First-principles data

formula	space group	case	method	remark	result
zeta′-SnAu5	-	biaxially strained by -1.5% in the (0001) plane	PET-OMAD-S (machine-learned potential)	-	energy relative to the unstrained cell 2.024 meV/atom; mean in-plane stress, positive in tension -1.796 GPa
HfTi3O8	Cm	-1.5% biaxial strain in the (100) plane	MACE-MPA-0+D3(BJ) (machine-learned potential)	-	energy relative to the unstrained cell 4.350 meV/atom; mean in-plane stress, positive in tension -3.686 GPa
Li2O	Fm-3m	+3.6% biaxial strain in the (110) plane, other dimensions held	PET-MAD-S 1.6 (machine-learned potential)	-	energy relative to the unstrained cell 14.05 meV/atom; mean in-plane stress, positive in tension 7.185 GPa
PbF2 (lead fluoride)	#225	+2.4% (001) biaxial strain, out-of-plane dimension fixed	DFT-PBE	-	energy relative to the unstrained cell 8.579 meV/atom; mean in-plane stress, positive in tension 3.297 GPa
VTiGe4	#22	uniaxial strain ε = +3% along [010]	PET-OMat-S (machine-learned potential)	-	energy relative to the unstrained cell 7.951 meV/atom; uniaxial stress, positive in tension 5.264 GPa
MoZr2N3	#164	-2.4% axial strain along [0001] at fixed cross-section	PET-OMat-S (machine-learned potential)	-	energy relative to the unstrained cell 8.544 meV/atom; uniaxial stress, positive in tension -10.50 GPa
W2Se3S	-	ultrathin sheet, both in-plane lattice constants changed by +2%	DFT-PBEsol	-	energy relative to the unstrained cell 11.14 meV/atom; mean in-plane stress, positive in tension 2.960 N/m
ZnS (zinc sulfide)	#156	-3% (0001) biaxial strain, out-of-plane dimension fixed	Stillinger-Weber (force field)	-	energy relative to the unstrained cell 28.96 meV/atom; mean in-plane stress, positive in tension -9.881 GPa
Y2Sc2AlIn3N8	P2	+1.5% uniaxial strain along [001], other dimensions held	DFT-PBE	-	energy relative to the unstrained cell 2.824 meV/atom; uniaxial stress, positive in tension 4.709 GPa
AlBNP	#187	biaxially strained by -2% in the (0001) plane	PBE+D3	-	energy relative to the unstrained cell 22.74 meV/atom; mean in-plane stress, positive in tension -12.76 GPa
Ga5In2N7	#119	+1.6% (001) biaxial strain, out-of-plane dimension fixed	SevenNet-0+D3(BJ) (machine-learned potential)	-	energy relative to the unstrained cell 6.839 meV/atom; mean in-plane stress, positive in tension 5.248 GPa
GeBiSbTe4	#160	biaxially strained by +2% in the (0001) plane	rev-vdW-DF2	-	energy relative to the unstrained cell 5.095 meV/atom; mean in-plane stress, positive in tension 1.271 GPa
MoWO6	#129	biaxially strained by +0.5% in the (001) plane	SevenNet-l3i5 (machine-learned potential)	-	energy relative to the unstrained cell 0.880 meV/atom; mean in-plane stress, positive in tension 1.939 GPa
cubic barium titanate	-	-4.5% (001) biaxial strain, out-of-plane dimension fixed	rigid-ion Morse (force field)	-	energy relative to the unstrained cell 68.15 meV/atom; mean in-plane stress, positive in tension -21.45 GPa
CoAsO3	#161	biaxially strained by +1% in the (0001) plane	MACE-MPA-0 (machine-learned potential)	doubtful: it relaxed to a cell whose proportions differ from the given one's by over 8%	energy relative to the unstrained cell 1.600 meV/atom; mean in-plane stress, positive in tension 1.810 GPa
SnRh	#198	uniaxial strain ε = -0.5% along [110]	PET-MAD-S 1.6 (machine-learned potential)	-	energy relative to the unstrained cell 0.174 meV/atom; uniaxial stress, positive in tension -0.729 GPa